DFT results

| crystal | symmetry | system | theory | remark | result |
|---|---|---|---|---|---|
| additional Cl atom in a-Al60Ti40 | - | in one cell, at the most stable site, with nearby atoms Ti 2.31, Ti 2.36, Ti 2.40, Ti 2.43, Al 2.57 Å away, without zero-point energy | PBEsol on rescaled r²SCAN geometries | not checked against measurements; the glass itself settled at a site, which makes this unsure; a most stable site has a host atom moved to another place, and a lower one may have been missed; a learned potential made the glass | solution energy per atom at the energetically most favourable site, relative to Cl2(g) -1.13 eV |
| monoclinic ZrO2 | - | V_O–Ti_Zr pair, charge +2, on the O site with 3 Zr at 2.05 to 2.16 Å | r²SCAN | such values missed their lab check, which had only other elements | Zr 3d binding energy shift relative to defect-free bulk in the initial-state approximation (single atom 2.8 Å from the defect centre) 0.44 eV; Zr 3d binding energy shift relative to defect-free bulk in the initial-state approximation (single atom 3.3 Å from the defect centre) 0.43 eV; initial-state Zr 3d BE shift vs. pristine bulk (one atom at 3.8 Å from the defect center, lower-valued of 2 distinct environments there) 0.29 eV; initial-state Zr 3d core-level binding energy shift relative to the pristine crystal for an atom 3.8 Å from the defect center (higher value of 2 inequivalent site types at that distance) 0.57 eV; Zr 3d binding energy shift relative to defect-free bulk in the initial-state approximation (single atom 4.4 Å from the defect centre) 0.15 eV; Zr 3d binding energy shift relative to defect-free bulk in the initial-state approximation (single atom 5.4 Å from the defect centre) 0.53 eV |
| amorphous In-Ga-Zn oxide (In:Ga:Zn = 3:1:1) | - | O atom (bonded to 2 In and 1 Ga; to 3 In and 1 Ga without the defect; 3.23 Å from the defect) at interstitial H (charge -1; as a hydroxyl; nearest metals In at 2.4 Å, In at 2.7 Å, In at 2.7 Å, In at 3.0 Å and Ga at 3.2 Å) | HSE06 on r²SCAN geometries | such values missed their lab check; a learned potential made the glass; the structure isn't a minimum in HSE06; it may ionize in a larger cell; metals trap two of the electrons, and in HSE06 such forms are almost never as stable as charge +1 | nuclear quadrupole coupling constant C_Q of ¹⁷O 6.15 MHz |
| free-standing fluorite (Fm-3m) CeO2(100) slab with 6 cation layers | - | with 3 HF taken up on each face per 29 Å² cell | one-shot HSE06 on r²SCAN+rVV10 orbitals and geometries | not checked against measurements; some molecules are loosely bound and turn easily; sensitive to the arrangement of H; one-shot gaps come out too wide in this compound; the k-mesh can miss a band edge | EA (average of both surfaces) 3.83 eV; computed Eg (counting any surface states) 4.46 eV |
| C-type Y2O3 | - | Si_Y–Si_Y pair, charge +2, C1 symmetry, local vibrational mode: the 3rd highest of 8 | PBEsol at r²SCAN's lattice | its lab check passed, but had no case like this | harm. freq. 758 cm^-1 |
| NiH(tmeda)Cl adsorbed on Al-terminated NiAl(100) | - | tmeda: tetramethylethylenediamine | RPBE//rev-vdW-DF2 | the same calculation in rev-vdW-DF2 missed its lab check | formation energy E_f with respect to solid nickel and gaseous CH4, NH3, HCl and H2 4.32 eV |
| wurtzite AlN | - | Li_Al–B_Al pair, charge -1, C1 symmetry, local vibrational mode: the only one found about its light atoms, mostly of atoms other than the defect's B and Li, in a phonon gap | PBEsol at r²SCAN's lattice | its lab check passed, but had no case like this; further local modes may be missing | harm. freq. 590 cm^-1 |
| Si–Si bond-breaking reaction between HF and the silicon model molecule SiH3-SiH3 in H2O solution | - | 6 further explicit waters, etchant at 1 mol/L, associative path | PBE0-D3(BJ)/SMD//B3LYP-D4 | this method missed its lab check | Gibbs free energy of the reactant complex relative to the separated reactants at 25 °C 29.6 kJ mol⁻¹; relative Gibbs energy of TS1 (Si-F formation, 25 °C, separated reactants taken as zero) 81.8 kJ mol⁻¹; free energy ΔG of the reaction intermediate referenced to infinitely separated reactants (adduct, 25 °C) 69.1 kJ mol⁻¹; free energy of the second transition state (Si–Si bond breaking, 2 hydrogen transfers) with respect to the isolated reactants at 25 °C 102.7 kJ mol⁻¹; Gibbs free energy of the product complex relative to the separated reactants at 25 °C -30.8 kJ mol⁻¹ |
| gas-phase reaction [CaMe2]2 → 2 CaMe2 | - | - | a collision-limit estimate on r²SCAN-D4//PBE0-D3(BJ) | not checked against measurements | upper bound on log10(k∞/s⁻¹) at 200 °C -5.2; upper bound on log10(k∞/s⁻¹) at 300 °C -0.9; upper bound on log10(k∞/s⁻¹) at 400 °C 2.1 |
| bare rutile SnO2(110) | - | ordered monolayer of the carboxylic acid C3H6O2 (R-COOH → RCOO* + H*, R = ethyl, H* on a surface anion) | BEEF-vdW on rev-vdW-DF2 geometries | not checked against measurements; sensitive to the slab's thickness; a small difference, which magnifies errors; at one density or more, not every molecule is bonded to the surface; at one density or more, protons moved, so the layer isn't quite the equation's product | differential reaction energy per molecule from 3.11 to 4.66 molecules/nm² (negative = favorable) -0.7 eV |
| hexagonal La2O3 | P-3m1 | Al on La's site next to N on O's site, charge +2, spin 1/2, on the O site with 4 La at a mean 2.39 Å, about C1 symmetry, nucleus: La with 6 O at 2.31 to 2.70 Å and 1 N at 2.65 Å, 2.65 Å from the atom with the most spin | HSE06 | - | Voronoi atomic spin population ρ 0.002 electrons; p-orbital spin population in the atom's PAW sphere 0.001 electrons; f-orbital spin population in the atom's PAW sphere 0.001 electrons |
| AuAl2 | Fm-3m | Ti on Al's site | RPBE on r²SCAN geometries | not checked against measurements | Ti impurity formation energy, referenced to bulk Ti and bulk Al 0.53 eV |